Calculated properties

orthorhombic BaAg<sub>2</sub>SiS<sub>4</sub> (space group I222)
functional: r2SCAN meta-GGA
mean Bader basin volume (Ag): 21.5 Å³
mean Bader basin volume (Ba): 26.3 Å³
mean Bader basin volume (Si): 5.7 Å³
mean Bader basin volume (S): 27.6 Å³

monoclinic Ba<sub>2</sub>Mg<sub>3</sub>Ga<sub>2</sub> (space group C2/m)
functional: r2SCAN meta-GGA
mean Bader basin volume (Ba): 32.6 Å³
mean Bader basin volume (Mg): 16.5 Å³
mean Bader basin volume (Ga): 46.9 Å³

tetragonal Ti<sub>2</sub>Ni<sub>2</sub>Ir<sub>2</sub>ZnAl (space group P-4m2)
functional: r2SCAN meta-GGA
mean Bader basin volume (Ti): 9.0 Å³
mean Bader basin volume (Ni): 13.3 Å³
mean Bader basin volume (Ir): 22.7 Å³
mean Bader basin volume (Zn): 11.4 Å³
mean Bader basin volume (Al): 5.7 Å³

monoclinic BeAlH<sub>5</sub> (space group P2<sub>1</sub>)
functional: r2SCAN meta-GGA
mean Bader basin volume (Be): 2.1 Å³
mean Bader basin volume (Al): 4.4 Å³
mean Bader basin volume (H): 10.9 Å³

hexagonal ThNi<sub>2</sub>H<sub>2</sub> (space group P6/mmm)
functional: r2SCAN meta-GGA
mean Bader basin volume (Th): 20.1 Å³
mean Bader basin volume (Ni): 13.6 Å³
mean Bader basin volume (H): 4.6 Å³

Ba4ZrRu3O12 (space group R-3m)
functional: r2SCAN meta-GGA
mean Bader basin volume (Ba): 22.3 Å³
mean Bader basin volume (Zr): 9.8 Å³
mean Bader basin volume (Ru): 10.3 Å³
mean Bader basin volume (O): 12.6 Å³

Ca3Cu2Sn4 (space group C2/m)
functional: r2SCAN meta-GGA
mean Bader basin volume (Ca): 15.1 Å³
mean Bader basin volume (Cu): 17.8 Å³
mean Bader basin volume (Sn): 34.8 Å³

cubic TmHO (space group F-43m)
functional: r2SCAN meta-GGA
mean Bader basin volume (Tm): 12.6 Å³
mean Bader basin volume (O): 13.9 Å³
mean Bader basin volume (H): 7.9 Å³

tetragonal TiVAg (space group I4/mmm)
functional: r2SCAN meta-GGA
mean Bader basin volume (Ti): 12.7 Å³
mean Bader basin volume (V): 14.7 Å³
mean Bader basin volume (Ag): 22.8 Å³

trigonal Tl<sub>2</sub>Y<sub>2</sub>Te<sub>3</sub>Se (space group P3m1)
functional: r2SCAN+rVV10
mean Bader basin volume (Tl): 32.2 Å³
mean Bader basin volume (Y): 16.2 Å³
mean Bader basin volume (Te): 42.8 Å³
mean Bader basin volume (Se): 36.4 Å³

orthorhombic MnAu<sub>2</sub> (space group Pnma)
functional: r2SCAN meta-GGA
mean Bader basin volume (Mn): 11.3 Å³
mean Bader basin volume (Au): 19.6 Å³

SrZnGa2Si (space group Imm2)
functional: r2SCAN meta-GGA
mean Bader basin volume (Sr): 18.7 Å³
mean Bader basin volume (Zn): 17.6 Å³
mean Bader basin volume (Ga): 20.2 Å³
mean Bader basin volume (Si): 23.4 Å³

Ti2WCu (space group Fm-3m)
functional: r2SCAN meta-GGA
mean Bader basin volume (Ti): 10.3 Å³
mean Bader basin volume (W): 23.5 Å³
mean Bader basin volume (Cu): 15.7 Å³

hexagonal SrCaTe<sub>2</sub> (space group P6<sub>3</sub>/mmc)
functional: r2SCAN+rVV10
mean Bader basin volume (Sr): 21.4 Å³
mean Bader basin volume (Ca): 14.9 Å³
mean Bader basin volume (Te): 51.0 Å³

orthorhombic NiRhSi (space group Pnma)
functional: r2SCAN meta-GGA
mean Bader basin volume (Ni): 10.9 Å³
mean Bader basin volume (Rh): 15.2 Å³
mean Bader basin volume (Si): 9.7 Å³

hexagonal Ce<sub>7</sub>Ni<sub>3</sub> (space group P6<sub>3</sub>mc)
functional: r2SCAN meta-GGA
mean Bader basin volume (Ce): 25.9 Å³
mean Bader basin volume (Ni): 21.9 Å³

monoclinic Zr<sub>2</sub>Mn<sub>4</sub>Al<sub>3</sub>C<sub>3</sub> (space group C2/c)
functional: r2SCAN meta-GGA
mean Bader basin volume (Zr): 13.5 Å³
mean Bader basin volume (Mn): 11.8 Å³
mean Bader basin volume (Al): 15.4 Å³
mean Bader basin volume (C): 10.7 Å³

Na2NHSO3 (space group Pccn)
functional: r2SCAN meta-GGA
mean Bader basin volume (Na): 8.5 Å³
mean Bader basin volume (N): 18.4 Å³
mean Bader basin volume (H): 5.5 Å³
mean Bader basin volume (S): 4.0 Å³
mean Bader basin volume (O): 16.9 Å³

TlFeScCl6 (space group C2)
functional: r2SCAN+U+rVV10
mean Bader basin volume (Tl): 32.7 Å³
mean Bader basin volume (Fe): 10.9 Å³
mean Bader basin volume (Sc): 9.6 Å³
mean Bader basin volume (Cl): 31.4 Å³

monoclinic Ta<sub>4</sub>Nb<sub>5</sub>Pt<sub>2</sub> (space group C2/m)
functional: r2SCAN meta-GGA
mean Bader basin volume (Ta): 17.1 Å³
mean Bader basin volume (Nb): 15.9 Å³
mean Bader basin volume (Pt): 21.8 Å³

triclinic Tl<sub>2</sub>PuTe<sub>2</sub>O<sub>8</sub> (space group P-1)
functional: r2SCAN+rVV10
mean Bader basin volume (Tl): 28.8 Å³
mean Bader basin volume (Pu): 13.8 Å³
mean Bader basin volume (Te): 19.6 Å³
mean Bader basin volume (O): 14.9 Å³

monoclinic Na<sub>2</sub>Zn<sub>3</sub>F<sub>8</sub> (space group C2/m)
functional: r2SCAN meta-GGA
mean Bader basin volume (Na): 8.7 Å³
mean Bader basin volume (Zn): 8.7 Å³
mean Bader basin volume (F): 15.3 Å³

monoclinic Sc<sub>6</sub>C<sub>3</sub>Se<sub>2</sub> (space group C2/m)
functional: r2SCAN meta-GGA
mean Bader basin volume (Sc): 11.8 Å³
mean Bader basin volume (C): 19.9 Å³
mean Bader basin volume (Se): 29.7 Å³

Ca2Ni3ZnP4 (space group P-4m2)
functional: r2SCAN meta-GGA
mean Bader basin volume (Ca): 12.3 Å³
mean Bader basin volume (Ni): 12.7 Å³
mean Bader basin volume (Zn): 12.4 Å³
mean Bader basin volume (P): 18.6 Å³

trigonal Ca<sub>2</sub>TeBr<sub>2</sub> (space group P-3m1)
functional: r2SCAN+rVV10
mean Bader basin volume (Ca): 14.3 Å³
mean Bader basin volume (Te): 47.0 Å³
mean Bader basin volume (Br): 41.9 Å³

Pd5Cu5B2 (space group F-43m)
functional: r2SCAN meta-GGA
mean Bader basin volume (Pd): 15.0 Å³
mean Bader basin volume (Cu): 11.4 Å³
mean Bader basin volume (B): 6.9 Å³

PtIn8O8 (space group Fm-3m)
functional: r2SCAN meta-GGA
mean Bader basin volume (Pt): 27.6 Å³
mean Bader basin volume (In): 16.4 Å³
mean Bader basin volume (O): 13.8 Å³

cubic Ba<sub>2</sub>TmReO<sub>6</sub> (space group Fm-3m)
functional: r2SCAN meta-GGA
mean Bader basin volume (Ba): 22.2 Å³
mean Bader basin volume (Tm): 11.7 Å³
mean Bader basin volume (Re): 10.1 Å³
mean Bader basin volume (O): 13.0 Å³

rhombohedral Ba<sub>3</sub>GeO<sub>5</sub> (space group R3m)
functional: r2SCAN meta-GGA
mean Bader basin volume (Ba): 26.0 Å³
mean Bader basin volume (Ge): 8.6 Å³
mean Bader basin volume (O): 17.7 Å³

C11H19Cl2FeN2PS (space group P-1)
functional: r2SCAN+rVV10
mean Bader basin volume (N): 13.3 Å³
mean Bader basin volume (H): 6.4 Å³
mean Bader basin volume (Fe): 13.2 Å³
mean Bader basin volume (C): 9.8 Å³
mean Bader basin volume (P): 6.9 Å³
mean Bader basin volume (S): 34.0 Å³

TiTa4W (space group C2/m)
functional: r2SCAN meta-GGA
mean Bader basin volume (Ti): 10.8 Å³
mean Bader basin volume (Ta): 18.2 Å³
mean Bader basin volume (W): 21.3 Å³

tetragonal Ta<sub>5</sub>NbSn<sub>2</sub> (space group P-4m2)
functional: r2SCAN meta-GGA
mean Bader basin volume (Ta): 17.8 Å³
mean Bader basin volume (Nb): 16.7 Å³
mean Bader basin volume (Sn): 21.4 Å³